First-principles data

Bi₅Te₆ (bismuth telluride) (Cm) by r2SCAN+rVV10 (remark: without spin-orbit coupling) => theoretical band gap 0.70 eV
Cs₂Ba₂₅Ti₂O₂₈ (cesium barium titanium oxide) (P4mm), compare: mixture by LDA => LDA equilibrium volume 22.36 Å³/atom, LDA formation energy -2.789 eV atom⁻¹
RhIrP (rhodium iridium phosphide) (P4₂/mmc) by r²SCAN => net spin moment 0.00 μB/atom
Ba₆Mo₅O₂₀(BO₃) (P-1) by r2SCANh (remark: the magnetic order is undecided) => largest local moment 0.46 μB, volume magnetization μ0M 0.02 T, lowest energy among non-FM spin configurations, referenced to FM 0.0 meV per magnetic atom